Simulation summary

At the r²SCAN ΔSCF on r²SCAN+rVV10 geometries level, an F atom (bonded to Si; F-Si 1.59 Å; one of 2 alike) of intact adsorbed SiF4 on hydroxylated m-HfO2(001) at a bridging OH coverage of 7.6 nm⁻² (adsorbate coverage of 0.95 per nm²) (remark: its lab check passed, but had no case like this) shows a F 1s core ionization energy (relative to the vacuum level of the surface with no adsorbate, calibrated using one experimental peak) of 691.26 eV.